{"compound": "Ta2VO6", "space_group": "P42/mnm", "method": "HSE06 hybrid DFT", "formation enthalpy [eV atom⁻¹]": -2.90}